DFT results

Task: estimate the r2SCAN+rVV10 result for a single Ni adatom on Ag(111) under 3% of biaxial compression.
Answer: shortest distance to an Ag atom at the transition state of the lowest-barrier hop 2.48 Å, height above the topmost atom of the clean surface at the saddle point of the lowest-barrier hop 1.89 Å, atoms-in-molecules (AIM) charge at the saddle point of the minimum-barrier hop 0.13 e and adatom spin moment magnitude (Hirshfeld) at the lowest-barrier hopping saddle point 1.11 μ_B